DFT results

Crystal; Symmetry; Case; Theory; Remark; Result
Cu₂Pt₇Ba₃; R3̄m; neutral antisite platinum on the copper sublattice (Pt_{Cu}), 36-atom cell; DFT-PBEsol; -; electronic density of states near the Fermi level (within about 0.4 eV) 0.472 states/eV per atom
Au2Al; I41/amd; -; MS-B86bl; -; electronic density of states near the Fermi level (within about 0.4 eV) 0.301 states/eV per atom
W4Mn3Cr5Ge2Si2; Fmm2; -; mBEEF; -; "electronic density of states near the Fermi level (within about 0.4 eV) 0.654 states/eV per atom; electron spin polarization in an energy window around EF -6.72 %; maximum spin magnetic moment on a single atom 2.719 μ_B"
InScTe₂; R3m; -; DFT (LDA); doubtful: the average over energy may be far from the value at the Fermi level itself, and can even change the other way; electronic density of states near the Fermi level (within about 0.4 eV) 0.238 states/eV per atom
Ni₂CuGeO₆; R3; neutral missing nickel atom (V_{Ni}) (site 1 of 2), 40-atom cell; AM05; -; "electronic density of states near the Fermi level (within about 0.4 eV) 0.556 states/eV per atom; maximum spin magnetic moment on a single atom 1.256 μ_B"
GaCr₂C MAX phase; -; cobalt dopant on a gallium site (Co_{Ga}), 1 in 8; DFT-PBEsol; -; "electronic density of states near the Fermi level (within about 0.4 eV) 0.897 states/eV per atom; electron spin polarization in an energy window around EF -5.08 %; total magnetic moment per cell 2.656 μ_B; maximum spin magnetic moment on a single atom 1.360 μ_B"
AlCuRh₁₄; P4/mmm; neutral missing rhodium atom (V_{Rh}) (site 1 of 5), 32-atom cell; DFT (LDA); -; electronic density of states near the Fermi level (within about 0.4 eV) 1.304 states/eV per atom
Mg2Cu; Fddd; -; BEEF-vdW; -; electronic density of states near the Fermi level (within about 0.4 eV) 0.335 states/eV per atom